DFT results

tetragonal Ag2PdY [I4/mmm]; r2SCAN; magnetic moment: 0.00 Bohr magnetons per atom
hexagonal aluminum diboride (AlB2) [P6/mmm]; r²SCAN+rVV10; magnetic moment: 0.00 Bohr magnetons per atom